Computed values

crystal, theory, remark, result
Ge₂₅Te₃₆Se₃₉ glass, r2SCAN with HSE06's shift, "a learned potential made the glass; this method failed a lab check: Tauc gap, between like materials", calculated Tauc gap 1.06 eV
Al₀.₅₅Si₀.₂₈Hf₀.₁₇O₀.₈₄₅N₀.₅₈₇ glass, DFT (r2SCAN), a learned potential made the glass, static dielectric constant 10.8
amorphous Zr54Ta27Ti19 oxide, r2SCAN+rVV10, a learned potential made the glass, density 5.952 g/cm³; Young's modulus 114 GPa; mean coordination of the cations 6.10; mean bond length 2.060 Å; formation energy -3.40 eV/atom
(SiO₂)₀.₇₉(MgO)₀.₁₆(ZrO₂)₀.₀₅ glass, DFT (r2SCAN), a learned potential made the glass, static dielectric constant 5.04
amorphous Y51Si49 oxide, r2SCAN with HSE06's shift, a learned potential made the glass, calculated Tauc gap 6.17 eV; refractive index at 633 nm 1.770
Hf₀.₃₃Ba₀.₃₁La₀.₃Al₀.₀₆O₁.₂₁₄N₀.₁₉₈ glass, DFT (r2SCAN), a learned potential made the glass, static dielectric constant 17.9
60.9SiO₂·24.5Al₂O₃·7.9P₂O₅·6.6ZrO₂ glass, r2SCAN+rVV10, a learned potential made the glass, density 2.533 g/cm³; Young's modulus 75.3 GPa; mean coordination of the cations 4.19; mean bond length 1.702 Å; formation energy -2.98 eV/atom
amorphous Sb47Se53, DFT (r2SCAN), a learned potential made the glass, static dielectric constant 27.1
66.7SiO₂·22Al₂O₃·11.3Y₂O₃ glass, DFT (r2SCAN), a learned potential made the glass, static dielectric constant 7.17
25.8Al₂O₃·44SiO₂·30.2BaO glass, r2SCAN+rVV10, a learned potential made the glass, density 3.482 g/cm³; Young's modulus 67.7 GPa; mean coordination of the cations 4.97; mean bond length 2.134 Å; formation energy -3.19 eV/atom
61.1ZrO₂·25.7Al₂O₃·13.2Ta₂O₅ glass, r2SCAN+rVV10, a learned potential made the glass, density 5.448 g/cm³; Young's modulus 133 GPa; mean coordination of the cations 5.71; mean bond length 2.005 Å; formation energy -3.37 eV/atom
Hf₀.₆₂Si₀.₁₉Mg₀.₁₃Al₀.₀₆O₁.₂₂₇N₀.₄₀₉ glass, r2SCAN with HSE06's shift, a learned potential made the glass, calculated Tauc gap 4.19 eV; refractive index at 633 nm 2.099
a-Sn16.8Ga12.5In7.3O63.4, r2SCAN with HSE06's shift, a learned potential made the glass, refractive index at 633 nm 2.044
amorphous Hf72Si13Ti8Al7 oxide, r2SCAN+rVV10, a learned potential made the glass, density 7.707 g/cm³; Young's modulus 133 GPa; mean coordination of the cations 5.87; mean bond length 2.033 Å; formation energy -3.55 eV/atom
25.9In₂O₃·18Ga₂O₃·36ZnO·20.1SnO₂ glass, DFT (r2SCAN), a learned potential made the glass, static dielectric constant 15.0
Al₀.₅₅Si₀.₄₅O₁.₀₅N₀.₄₅ glass, r2SCAN with HSE06's shift, a learned potential made the glass, calculated Tauc gap 5.38 eV; refractive index at 633 nm 1.746